r²SCAN+rVV10 run on cubic BaZrO3 (110)/spinel Mg2GeO4 (110) interface finished: work of separation (WoS) = 3.28 J/m2, shortest interfacial contact distance = 1.77 angstrom, interfacial dipole energy = -1.22 eV
r²SCAN+rVV10 run on cubic GeTe (110)/orthorhombic BaSiO3 (001) interface finished: work of separation (WoS) = 0.44 J/m2, shortest interfacial contact distance = 1.95 angstrom, interfacial dipole energy = 1.87 eV
r²SCAN+rVV10 run on tetragonal BaWO4 (001)/stannite Ag2ZnSnS4 (001) interface finished: work of separation (WoS) = 0.55 J/m2, shortest interfacial contact distance = 2.51 angstrom, interfacial dipole energy = -0.56 eV
r²SCAN+rVV10 run on Pt(001) on TiO2-ended SrTiO3(001) (cubic perovskite structure) (remark: this method failed a lab check: a work of adhesion's change between two substrates) finished: interfacial cleavage energy = 1.53 J/m2, work of adhesion (capped at twice the metal surface energy) = 1.53 J/m2, contact angle = 113 degrees
r²SCAN+rVV10 run on TiSi2 (010) (Cmcm)/rhombohedral Sb2TeSe2 (0001) interface (remark: this method failed a lab check: work of separation) finished: work of separation (WoS) = 1.34 J/m2
r²SCAN+rVV10 run on Td-WTe2 (001)/α-V3S (110) interface finished: work of separation (WoS) = 1.30 J/m2, shortest interfacial contact distance = 2.59 angstrom, work function of the film minus that of the substrate = 1.01 eV
r²SCAN+rVV10 run on orthorhombic Si2CN4 (100)/cubic SrF2 (110) interface finished: work of separation (WoS) = 0.91 J/m2, shortest interfacial contact distance = 1.67 angstrom, interfacial dipole energy = 2.23 eV
r²SCAN+rVV10 run on hexagonal TaSi2 (10-11)/wolframite InNbO4 (010) interface (remark: this method failed a lab check: work of separation) finished: work of separation (WoS) = 1.71 J/m2
r²SCAN+rVV10 run on hexagonal GaN (11-20)/orthorhombic CaMnO3 (010) interface finished: work of separation (WoS) = 3.31 J/m2, shortest interfacial contact distance = 1.92 angstrom, interfacial dipole energy = -1.15 eV
r²SCAN+rVV10 run on R-3m Sb(0001) on F-43m InAs(111)A (remark: this method failed a lab check: work of separation) finished: work of separation (WoS) = 0.50 J/m2
r²SCAN+rVV10 run on film of Cu3Au (111) on La2O3 (0001) (A-type sesquioxide structure) (remark: this method failed a lab check: a work of adhesion's change between two substrates) finished: interfacial cleavage energy = 0.89 J/m2, work of adhesion (capped at twice the metal surface energy) = 0.89 J/m2, contact angle = 117 degrees
r²SCAN+rVV10 run on film of Ga (010) on WB (110) (α-MoB structure) finished: interfacial cleavage energy = 2.34 J/m2, work of adhesion (capped at twice the metal surface energy) = 2.34 J/m2, vertical distance across the interface = 1.75 angstrom
r²SCAN+rVV10 run on Ba(110) on Y-ended YB2(0001) (aluminium diboride structure) finished: interfacial cleavage energy = 1.22 J/m2, work of adhesion (capped at twice the metal surface energy) = 0.80 J/m2, contact angle = 0 degrees, vertical distance across the interface = 3.59 angstrom
r²SCAN+rVV10 run on film of Cu3Au (111) on YOF (0001) (rhombohedral oxyfluoride structure) (remark: this method failed a lab check: a work of adhesion's change between two substrates) finished: interfacial cleavage energy = 0.43 J/m2, work of adhesion (capped at twice the metal surface energy) = 0.43 J/m2, contact angle = 137 degrees
r²SCAN+rVV10 run on cubic Ir (100)/tetragonal Ba2PbO4 (001) interface (remark: this method failed a lab check: work of separation) finished: work of separation (WoS) = 1.72 J/m2
r²SCAN+rVV10 run on R-3m MoB2(10-14) on Pnma CaZrO3(001) (remark: this method failed a lab check: work of separation) finished: work of separation (WoS) = 1.97 J/m2
r²SCAN+rVV10 run on tetragonal AlInP2 (100) [zincblende (110)]/cubic RuSi (110) interface finished: work of separation (WoS) = 2.07 J/m2, shortest interfacial contact distance = 2.15 angstrom, interfacial dipole energy = -0.62 eV
r²SCAN+rVV10 run on Fm-3m RbF(100) on I-42d CuInSe2(110) finished: work of separation (WoS) = 0.33 J/m2, shortest interfacial contact distance = 2.09 angstrom, interfacial dipole energy = -1.62 eV
r²SCAN+rVV10 run on Pt(001) on AlN(11−20) (wurtzite structure) (remark: this method failed its lab check) finished: interfacial cleavage energy = 2.84 J/m2, work of adhesion (capped at twice the metal surface energy) = 2.84 J/m2, contact angle = 82 degrees
r²SCAN+rVV10 run on cubic YMg (100)/cubic BaNbO3 (100) interface finished: work of separation (WoS) = 2.07 J/m2, shortest interfacial contact distance = 2.31 angstrom, work function of the film minus that of the substrate = 0.66 eV
r²SCAN+rVV10 run on orthorhombic Ru4Si3 (001)/rock-salt LiF (100) interface (remark: this method failed a lab check: work of separation) finished: work of separation (WoS) = 0.40 J/m2
r²SCAN+rVV10 run on film of Pb (001) on C-terminated W2C (110) (ζ-Fe2N structure) finished: interfacial cleavage energy = 1.38 J/m2, contact angle = 0 degrees, vertical distance across the interface = 2.23 angstrom
r²SCAN+rVV10 run on C2221 Y3TaO7(110) on Fm-3m HfO2(111) finished: work of separation (WoS) = 2.99 J/m2, shortest interfacial contact distance = 2.05 angstrom, interfacial dipole energy = -0.36 eV
r²SCAN+rVV10 run on rhombohedral MoS2 (0001)/orthorhombic AlInN2 (010) [wurtzite (10-10)] interface finished: work of separation (WoS) = 0.69 J/m2, shortest interfacial contact distance = 2.77 angstrom, interfacial dipole energy = -0.15 eV
r²SCAN+rVV10 run on C2/m As2Te3(001) on Pnma CaH2(001) finished: work of separation (WoS) = 0.48 J/m2, shortest interfacial contact distance = 1.65 angstrom, interfacial dipole energy = 0.79 eV
r²SCAN+rVV10 run on tetragonal CdSnAs2 (100)/trigonal Rb2PtC2 (10-10) interface finished: work of separation (WoS) = 0.25 J/m2, shortest interfacial contact distance = 3.47 angstrom, interfacial dipole energy = 2.22 eV
r²SCAN+rVV10 run on orthorhombic ScGe (010)/rhombohedral PdCoO2 (01-15) interface finished: work of separation (WoS) = 3.07 J/m2, shortest interfacial contact distance = 2.01 angstrom, work function of the film minus that of the substrate = -1.46 eV
r²SCAN+rVV10 run on film of Ba (110) on C (111) (diamond structure) (remark: this method failed its lab check) finished: interfacial cleavage energy = 1.47 J/m2, work of adhesion (capped at twice the metal surface energy) = 0.80 J/m2, contact angle = 0 degrees
r²SCAN+rVV10 run on β-TeO3 (01-12)/orthorhombic GeS (001) interface finished: work of separation (WoS) = 1.65 J/m2, shortest interfacial contact distance = 1.74 angstrom, interfacial dipole energy = 4.00 eV
r²SCAN+rVV10 run on rhombohedral TlSbTe2 (0001)/trigonal Mg4Ta2O9 (0001) interface finished: work of separation (WoS) = 0.54 J/m2, shortest interfacial contact distance = 2.59 angstrom, interfacial dipole energy = 1.23 eV
r²SCAN+rVV10 run on film of Ag (001) on MgTiO3 (0001) (ilmenite structure) (remark: this method failed a lab check: a work of adhesion's change between two substrates) finished: interfacial cleavage energy = 0.75 J/m2, work of adhesion (capped at twice the metal surface energy) = 0.75 J/m2, contact angle = 115 degrees
r²SCAN+rVV10 run on cubic RuAl (110)/hexagonal LaGa2 (10-11) interface finished: work of separation (WoS) = 2.90 J/m2, shortest interfacial contact distance = 2.54 angstrom, work function of the film minus that of the substrate = 1.13 eV